| Crystal | Space group | Case | Method | Remark | Result |
|---|---|---|---|---|---|
| Ga2InN2As | P3m1 | - | SOGGA | - | minimum optical phonon frequency ω_min at the Γ point (imaginary modes negative) 63.62 1/cm |
| Sr2CN2F2 | P-3m1 | - | DFT (r2SCAN) | doubtful | hole effective mass m_h* harmonically averaged over directions 6.372 mₑ |
| TiV3CN3 | Pm-3m | - | rMS-RPBEl | - | density of states within about 0.2 eV of the Fermi energy 0.681 states/eV per atom |
| SrMg2TeO6 | R-3 | at 5 GPa | r2SCAN+D4 | without LO-TO splitting | top zone-centre optical mode 786 1/cm |
| K2Mg2AsP | P21/m | 2 + 2 superlattice | DFT (r2SCAN) | - | mean nearest-neighbour (NN) distance of phosphorus for a coordination number of 4 2.630 angstrom; mean nearest-neighbour (NN) distance of arsenic for a coordination number of 4 2.703 angstrom |
| HfGe2SiO8 | I-4m2 | - | DFT (r2SCAN) | - | theoretical direct band gap 2.465 eV |
| NiCuGaAl | F-43m | - | optB88-vdW | - | volume 12.7 Å3/atom |
| CaMgSn | P63mc | - | PET-OMAD-S (machine-learned potential) | - | bulk modulus 39 GPa |
| CdIrZn2 | I-4m2 | - | r2SCAN-L | - | volume 15.5 Å3/atom |
| Si3C | R3m | at 7.5 GPa | GFN1-xTB (tight binding) | - | volume 15.3 Å3/atom |
| RbKS | P42/mmc | - | rSCAN | - | theoretical direct band gap 2.381 eV |
| BaMgZnSe3 | Cmcm | - | rev-vdW-DF2 | - | CBM effective mass 0.37 mₑ |
| BaCaGa4O8 | Imm2 | at 15 GPa | DFT (PBEsol) | - | static relative permittivity 9.8 |
| Nb2S | P4/nmm | +1% uniaxial strain along [110] | HSE06+D3(BJ) | without LO-TO splitting | top zone-centre optical mode 343 1/cm |
| Hf2GaO | P63/mmc | - | hybrid DFT (HSE06) | - | density of states within about 0.2 eV of the Fermi energy 0.442 states/eV per atom; polycrystalline shear modulus in the Voigt-Reuss-Hill approximation 88.82 GPa; Young's modulus E in the Hill approximation 225.0 GPa; elastic tensor component C11 282.6 GPa; elastic tensor component C12 83.54 GPa; elastic tensor component C13 118.7 GPa |
| ScInN2 | P4/nmm | -1.5% biaxial strain in the (001) plane | hybrid DFT (HSE06) | - | theoretical direct band gap 1.685 eV |
| Mg4Bi2O | I4/mmm | - | HISS+SOC | - | theoretical direct band gap 0.729 eV |
| stannite-type Cu2HgGeTe4 | - | - | mBEEF | - | theoretical VBM–CBM gap 0.00 eV |
| La2Rh3Au | R-3m | - | MACE-MPA-0 (machine-learned potential) | - | polycrystalline shear modulus in the Voigt-Reuss-Hill approximation 29.52 GPa; Young's modulus E in the Hill approximation 81.65 GPa; elastic tensor component C11 169.1 GPa; elastic tensor component C12 95.03 GPa; elastic tensor component C13 91.02 GPa; elastic tensor component C33 157.0 GPa |
| Sc3Zn2Ga | P-3m1 | -0.8% biaxial strain in the (0001) plane | HSEsol+SOC | - | density of states within about 0.2 eV of the Fermi energy 0.496 states/eV per atom; total energy per atom referenced to zero strain 1.550 meV atom⁻¹; mean biaxial stress (tension positive) -1.866 GPa |
| PtSeO4 | I-4 | - | hybrid DFT (HSE06) | - | theoretical VBM–CBM gap 2.87 eV |
| Y3Rh2Ag | P4/mmm | -0.75% biaxial strain in the (001) plane | DFT (r2SCAN) | - | volume 21.1 Å3/atom |
| Cd2Si2P3As | C2 | - | DFT (r2SCAN) | - | mean nearest-neighbour (NN) distance of cadmium for a coordination number of 4 2.588 angstrom |
| RbLi2BiBr3Cl3 | P1 | +0.5% biaxial strain in the (100) plane | HISS | - | theoretical VBM–CBM gap 4.81 eV |
| ZnHfN2 | I-42d | - | DFT (r2SCAN) | - | CBM effective mass 0.61 mₑ |
| Ca5OSe4 | I-4m2 | - | r2SCAN+D3(BJ) | - | heat of formation -2.23 eV per atom |
| CsNa2LaI6 | R3 | - | DFT (PBEsol) | - | bulk modulus 11 GPa |
| SrLaAgAl | F-43m | - | DFT (r2SCAN) | - | heat of formation -0.25 eV per atom |
| RbCrSe2 | R3m | - | hybrid DFT (HSE06) | - | theoretical VBM–CBM gap 1.49 eV |
| HfAuIn | F-43m | - | rSCAN | doubtful: it includes the strain energy of another functional's geometry | heat of formation -0.49 eV per atom |
| WVTiC3 | P-6 | - | AM05 | - | volume 9.9 Å3/atom |
| SrTiF5 | C2/c | - | r2SCANh | - | volume 16.4 Å3/atom |